| compound | space group | system | method | remark | Hf-177 isotropic HFCC [MHz] | ¹⁷⁷Hf anisotropic hyperfine parameter b (A∥ = a + 2b) [MHz] |
|---|---|---|---|---|---|---|
| monoclinic HfO₂ | P2₁/c, monoclinic | pair made of a titanium-on-hafnium substitution and nitrogen in an interstitial position, charge +2, spin 1/2, about C1 symmetry, nucleus: Hf with 7 O at 2.03 to 2.43 Å, 3.23 Å from the atom with the most spin | DD-PBE0 on HSE06 geometries | the isotropic part lacks core polarization | 13.2 | 1.35 |